{"formula": "TiPd4Au3", "sg": "C2/m", "case": "substitutional In impurity at the Au site (In_Au) (next to 4 Au and 8 Pd), 1 of 12 replaced", "xc": "HSE06 hybrid DFT", "electronic density of states near the Fermi level (within about 0.4 eV) [states/eV per atom]": 0.370}
{"formula": "Zr4SnPN2", "sg": "P-6m2", "case": "neutral O interstitial (O_i), 32-site supercell", "xc": "DFT-LDA", "electronic density of states near the Fermi level (within about 0.4 eV) [states/eV per atom]": 0.356}
{"formula": "hexagonal WC", "sg": "P-6m2", "xc": "r2SCAN meta-GGA", "electronic density of states near the Fermi level (within about 0.4 eV) [states/eV per atom]": 0.142}
{"formula": "Sr2RuRhGe2", "sg": "P-4m2", "case": "neutral vacancy on the Ru sublattice (V_Ru), 24-site supercell", "xc": "HSE06 hybrid DFT", "electronic density of states near the Fermi level (within about 0.4 eV) [states/eV per atom]": 0.456}
{"formula": "V6CoPd", "sg": "Pm-3", "case": "neutral Pd on the Co site (Pd_Co), 32-site supercell", "xc": "r2SCAN meta-GGA", "electronic density of states near the Fermi level (within about 0.4 eV) [states/eV per atom]": 1.193}
{"formula": "Co6Ga5Al", "sg": "Cmmm", "xc": "HSE06 hybrid DFT", "electronic density of states near the Fermi level (within about 0.4 eV) [states/eV per atom]": 0.339}
{"formula": "HfTi2C3", "sg": "I4/mmm", "xc": "HSE06 hybrid DFT", "electronic density of states near the Fermi level (within about 0.4 eV) [states/eV per atom]": 0.100}
{"formula": "Zr4ZnN3", "sg": "P63/mmc", "xc": "r2SCAN meta-GGA", "electronic density of states near the Fermi level (within about 0.4 eV) [states/eV per atom]": 0.381}
{"formula": "TiMo5PtAl", "sg": "Pmm2", "case": "neutral Pt-on-Ti antisite, 32-atom cell", "xc": "HSE06 hybrid DFT", "remark": "doubtful: the average over energy may be far from the value at the Fermi level itself, and can even change the other way", "electronic density of states near the Fermi level (within about 0.4 eV) [states/eV per atom]": 0.608}
{"formula": "ScHf5C6", "sg": "C2/m", "xc": "HSE06 hybrid DFT", "electronic density of states near the Fermi level (within about 0.4 eV) [states/eV per atom]": 0.197}
{"formula": "BaPtGa2", "sg": "R-3m", "case": "substitutional Y impurity at the Ba site (Y_Ba), 1 of 8 replaced", "xc": "r2SCAN meta-GGA", "electronic density of states near the Fermi level (within about 0.4 eV) [states/eV per atom]": 0.617}
{"formula": "Hf2TiS2Se4", "sg": "P-3m1", "xc": "MS-B86bl", "electronic density of states near the Fermi level (within about 0.4 eV) [states/eV per atom]": 0.225}